Relaxed structures from a DFT study of atomic F adsorbed on Al/Ir-terminated IrAl(110) precovered with 11.7 F per nm²

They can include metastable forms and reference structures, such as a clean host or a free molecule. Learned potentials proposed many of the starting structures, and made any amorphous part.

A slab (Al32F13Ir32), relaxed in rev-vdW-DF2 with the first 32 atoms held:
77
Lattice="10.4141 0 0 -3.4714 9.8185 0 0 0 22.5" pbc="T T F"
Ir 0.868 1.227 6
Al 3.471 1.227 6
Ir 6.075 1.227 6
Al 8.678 1.227 6
Al 0 3.682 6
Ir 2.603 3.682 6
Al 5.207 3.682 6
Ir 7.81 3.682 6
Ir -0.868 6.136 6
Al 1.736 6.136 6
Ir 4.339 6.136 6
Al 6.943 6.136 6
Al -1.736 8.591 6
Ir 0.868 8.591 6
Al 3.471 8.591 6
Ir 6.075 8.591 6
Al 0 0 8.126
Ir 2.603 0 8.126
Al 5.207 0 8.126
Ir 7.81 0 8.126
Ir -0.868 2.455 8.126
Al 1.736 2.455 8.126
Ir 4.339 2.455 8.126
Al 6.943 2.455 8.126
Al -1.736 4.909 8.126
Ir 0.868 4.909 8.126
Al 3.471 4.909 8.126
Ir 6.075 4.909 8.126
Ir -2.603 7.364 8.126
Al 0 7.364 8.126
Ir 2.603 7.364 8.126
Al 5.207 7.364 8.126
Ir 2.585 3.685 10.114
Ir 0.882 1.189 10.175
Al -0.01 3.673 10.233
Ir -0.802 6.116 10.223
Ir 4.328 6.144 10.2
Al 6.957 6.115 10.152
Al 1.775 6.181 10.239
Ir 0.839 8.625 10.221
Al 3.494 8.584 10.164
Ir 6.1 8.573 10.211
Al 8.671 1.178 10.263
Al 3.458 1.268 10.271
Ir 6.026 1.277 10.252
Al 5.212 3.699 10.281
Ir 7.843 3.651 10.259
Al -1.76 8.569 10.306
Ir -0.732 2.356 12.128
Ir 1.195 4.693 12.139
Ir 2.603 0.034 12.189
Ir 3.94 2.831 12.208
Ir 6.044 5.083 12.156
Ir 7.732 7.158 12.173
Ir 2.605 7.551 12.2
Ir 4.145 9.729 12.217
Al 0.017 7.206 12.446
Al 7.141 2.626 12.609
Al 5.207 0.46 12.796
Al 6.584 9.329 12.814
Al 3.617 5.376 13.124
F 0.58 0.897 13.427
F 5.847 1.99 13.801
F 8.21 3.468 14.022
F -0.165 6.163 14.025
F 0.653 9.583 13.976
F 7.801 5.946 14.114
Al 1.832 3.39 14.205
F 4.501 6.582 14.319
Al 4.389 8.385 14.357
F 6.182 8.661 14.507
F 2.924 4.707 14.755
Al -1.329 4.917 14.777
F 0.213 3.819 14.88
F 2.386 2.033 14.981
F 3.623 8.811 15.761
F -1.547 5.04 16.405

A slab (Al32F13Ir32), relaxed in rev-vdW-DF2 with the first 32 atoms held:
77
Lattice="10.4141 0 0 -3.4714 9.8185 0 0 0 22.5" pbc="T T F"
Ir 0.868 1.227 6
Al 3.471 1.227 6
Ir 6.075 1.227 6
Al 8.678 1.227 6
Al 0 3.682 6
Ir 2.603 3.682 6
Al 5.207 3.682 6
Ir 7.81 3.682 6
Ir -0.868 6.136 6
Al 1.736 6.136 6
Ir 4.339 6.136 6
Al 6.943 6.136 6
Al -1.736 8.591 6
Ir 0.868 8.591 6
Al 3.471 8.591 6
Ir 6.075 8.591 6
Al 0 0 8.126
Ir 2.603 0 8.126
Al 5.207 0 8.126
Ir 7.81 0 8.126
Ir -0.868 2.455 8.126
Al 1.736 2.455 8.126
Ir 4.339 2.455 8.126
Al 6.943 2.455 8.126
Al -1.736 4.909 8.126
Ir 0.868 4.909 8.126
Al 3.471 4.909 8.126
Ir 6.075 4.909 8.126
Ir -2.603 7.364 8.126
Al 0 7.364 8.126
Ir 2.603 7.364 8.126
Al 5.207 7.364 8.126
Ir 6.111 1.208 10.2
Al -0.029 3.695 10.184
Ir 2.605 3.676 10.241
Al 5.217 3.7 10.206
Ir 7.779 3.685 10.209
Ir -0.917 6.15 10.216
Al 1.719 6.127 10.24
Ir 4.309 6.138 10.21
Al -1.733 8.603 10.209
Ir 0.861 8.579 10.186
Al 3.478 8.582 10.176
Ir 6.089 8.611 10.208
Ir 0.898 1.236 10.252
Al 3.527 1.226 10.262
Al 8.669 1.225 10.26
Al 6.921 6.125 10.252
Ir 7.749 7.41 12.133
Ir 2.556 7.453 12.121
Ir 4.482 2.462 12.207
Ir 9.44 2.618 12.182
Ir 0.722 4.907 12.174
Ir 5.92 5.056 12.217
Ir 4.254 9.727 12.154
Ir -0.852 9.81 12.162
Al 10.309 0.168 12.485
Al 1.88 2.428 12.505
Al 3.415 4.962 12.607
Al -0.094 7.177 12.622
Al 7.006 2.594 12.824
F 0.743 1.559 13.676
F 2.328 3.754 13.732
F 2.379 9.305 13.742
Al -1.286 4.586 13.844
F -0.002 8.531 13.754
F 7.086 8.831 13.786
F 7.329 4.248 13.927
F -1.492 6.394 13.903
F 4.688 8.284 13.868
Al 5.269 6.661 14.04
Al 5.113 1.012 14.125
F 3.59 5.934 14.216
F 6.712 1.811 14.491
F -0.628 4.123 15.294
F 4.114 1.062 15.443
F 6.129 6.43 15.433

A slab (Al32F13Ir32), relaxed in rev-vdW-DF2 with the first 32 atoms held:
77
Lattice="10.4141 0 0 -3.4714 9.8185 0 0 0 22.5" pbc="T T F"
Ir 0.868 1.227 6
Al 3.471 1.227 6
Ir 6.075 1.227 6
Al 8.678 1.227 6
Al 0 3.682 6
Ir 2.603 3.682 6
Al 5.207 3.682 6
Ir 7.81 3.682 6
Ir -0.868 6.136 6
Al 1.736 6.136 6
Ir 4.339 6.136 6
Al 6.943 6.136 6
Al -1.736 8.591 6
Ir 0.868 8.591 6
Al 3.471 8.591 6
Ir 6.075 8.591 6
Al 0 0 8.126
Ir 2.603 0 8.126
Al 5.207 0 8.126
Ir 7.81 0 8.126
Ir -0.868 2.455 8.126
Al 1.736 2.455 8.126
Ir 4.339 2.455 8.126
Al 6.943 2.455 8.126
Al -1.736 4.909 8.126
Ir 0.868 4.909 8.126
Al 3.471 4.909 8.126
Ir 6.075 4.909 8.126
Ir -2.603 7.364 8.126
Al 0 7.364 8.126
Ir 2.603 7.364 8.126
Al 5.207 7.364 8.126
Ir 0.861 1.235 10.167
Ir 6.067 1.217 10.243
Al 8.679 1.203 10.224
Al -0.004 3.691 10.185
Ir 2.592 3.712 10.216
Al 5.217 3.679 10.211
Ir 7.823 3.658 10.203
Ir 4.347 6.108 10.214
Ir -0.856 6.153 10.22
Ir 6.102 8.55 10.208
Al -1.74 8.589 10.203
Al 3.502 8.576 10.185
Al 3.458 1.276 10.253
Al 1.727 6.123 10.277
Al 6.938 6.119 10.254
Ir 0.865 8.605 10.256
Ir -0.751 2.391 12.1
Ir -2.57 7.348 12.14
Ir 2.465 0.113 12.165
Ir 4.431 2.484 12.19
Ir 0.808 4.777 12.189
Ir 6.278 4.793 12.199
Ir 2.761 7.378 12.182
Ir 4.462 9.666 12.175
Al 5.12 0.083 12.511
Al 0.155 7.335 12.481
Al 7.068 2.379 12.597
Al 3.564 5.099 12.587
Al 6.882 9.726 12.847
F 6.301 0.908 13.707
F 3.521 3.762 13.738
F 1.182 8.586 13.703
F -0.72 4.768 13.836
F -1.006 7.207 13.79
Al 4.751 7.661 13.844
F 1.126 3.09 13.893
F 4.993 5.856 13.869
F 6.535 8.042 13.948
Al 7.977 4.715 14.034
Al 1.865 1.548 14.115
F 7.879 2.894 14.221
F 0.328 0.648 14.517
F 4.087 8.105 15.298
F 2.952 1.386 15.355
F 7.471 5.452 15.425

A slab (Al32F13Ir32), relaxed in rev-vdW-DF2 with the first 32 atoms held:
77
Lattice="10.4141 0 0 -3.4714 9.8185 0 0 0 22.5" pbc="T T F"
Ir 0.868 1.227 6
Al 3.471 1.227 6
Ir 6.075 1.227 6
Al 8.678 1.227 6
Al 0 3.682 6
Ir 2.603 3.682 6
Al 5.207 3.682 6
Ir 7.81 3.682 6
Ir -0.868 6.136 6
Al 1.736 6.136 6
Ir 4.339 6.136 6
Al 6.943 6.136 6
Al -1.736 8.591 6
Ir 0.868 8.591 6
Al 3.471 8.591 6
Ir 6.075 8.591 6
Al 0 0 8.126
Ir 2.603 0 8.126
Al 5.207 0 8.126
Ir 7.81 0 8.126
Ir -0.868 2.455 8.126
Al 1.736 2.455 8.126
Ir 4.339 2.455 8.126
Al 6.943 2.455 8.126
Al -1.736 4.909 8.126
Ir 0.868 4.909 8.126
Al 3.471 4.909 8.126
Ir 6.075 4.909 8.126
Ir -2.603 7.364 8.126
Al 0 7.364 8.126
Ir 2.603 7.364 8.126
Al 5.207 7.364 8.126
Ir 0.828 1.222 10.223
Al 3.437 1.23 10.199
Ir 6.06 1.221 10.158
Al 8.669 1.205 10.224
Al -0.021 3.682 10.248
Ir 2.616 3.662 10.198
Ir 7.817 3.692 10.202
Ir -0.844 6.148 10.224
Ir 4.364 6.141 10.198
Al 6.957 6.123 10.206
Al 1.757 6.151 10.189
Ir 0.885 8.582 10.222
Ir 6.117 8.578 10.239
Al 5.201 3.689 10.263
Al -1.712 8.6 10.301
Al 3.495 8.582 10.252
Ir 1.041 4.797 12.122
Ir 2.78 0.038 12.211
Ir 7.612 0.075 12.206
Ir 4.427 2.292 12.175
Ir 9.518 2.444 12.158
Ir 6.16 4.928 12.194
Ir 7.817 7.207 12.208
Ir 2.789 7.26 12.202
Al 6.94 2.519 12.393
Al 0.035 7.378 12.504
Al 6.965 9.64 12.489
Al 3.569 4.847 12.572
Al 1.813 9.791 13.273
F -0.046 1.074 13.745
F 6.141 8.414 13.78
Al 1.667 3.223 13.903
F 0.025 5.944 13.914
Al 4.59 7.468 13.926
F 1.209 8.124 13.869
F 2.361 1.662 14.035
F 8.481 3.478 14.051
F 5.32 5.878 14.11
F 8.055 6.006 14.088
F 3.181 4.148 14.315
F 5.256 0.846 14.711
Al -1.167 4.875 14.809
F 0.431 3.714 15.05
F 3.926 8.03 15.342
F -1.345 5.134 16.425

A slab (Al32F12Ir32), relaxed in rev-vdW-DF2 with the first 32 atoms held:
76
Lattice="10.4141 0 0 -3.4714 9.8185 0 0 0 22.5" pbc="T T F"
Ir 0.868 1.227 6
Al 3.471 1.227 6
Ir 6.075 1.227 6
Al 8.678 1.227 6
Al 0 3.682 6
Ir 2.603 3.682 6
Al 5.207 3.682 6
Ir 7.81 3.682 6
Ir -0.868 6.136 6
Al 1.736 6.136 6
Ir 4.339 6.136 6
Al 6.943 6.136 6
Al -1.736 8.591 6
Ir 0.868 8.591 6
Al 3.471 8.591 6
Ir 6.075 8.591 6
Al 0 0 8.126
Ir 2.603 0 8.126
Al 5.207 0 8.126
Ir 7.81 0 8.126
Ir -0.868 2.455 8.126
Al 1.736 2.455 8.126
Ir 4.339 2.455 8.126
Al 6.943 2.455 8.126
Al -1.736 4.909 8.126
Ir 0.868 4.909 8.126
Al 3.471 4.909 8.126
Ir 6.075 4.909 8.126
Ir -2.603 7.364 8.126
Al 0 7.364 8.126
Ir 2.603 7.364 8.126
Al 5.207 7.364 8.126
Ir 6.056 1.211 10.216
Ir 0.834 1.252 10.196
Al 0.01 3.681 10.195
Ir 2.612 3.691 10.203
Al 5.213 3.687 10.23
Ir 7.836 3.671 10.169
Ir -0.839 6.13 10.209
Al 1.743 6.14 10.237
Ir 4.367 6.119 10.218
Al 6.948 6.135 10.226
Al -1.752 8.577 10.204
Al 3.489 8.58 10.213
Ir 6.076 8.593 10.215
Al 8.687 1.206 10.257
Al 3.443 1.26 10.29
Ir 0.859 8.608 10.26
Ir 0.927 4.805 12.135
Ir 2.426 0.038 12.198
Ir -0.814 2.503 12.153
Ir 4.475 2.454 12.215
Ir 6.355 4.814 12.199
Ir -2.523 7.246 12.179
Ir 2.728 7.326 12.18
Ir 4.39 9.688 12.215
Al 7.044 2.399 12.349
Al -0.024 7.266 12.52
Al 3.695 5.111 12.634
Al 1.552 9.8 12.605
Al 6.839 9.736 12.837
F 0.934 8.348 13.736
F 6.215 0.57 13.805
F 1.164 3.153 13.815
F 3.59 3.758 13.761
Al 4.752 7.706 13.844
Al 8.341 5.217 13.892
F -0.343 5.935 13.903
F 5.044 5.893 13.872
F 6.552 8.094 13.934
Al 1.825 1.565 14.084
F 8.855 3.548 14.062
F 0.227 0.767 14.472
F 7.686 5.753 15.32
F 4.098 8.042 15.33
F 2.846 1.421 15.38
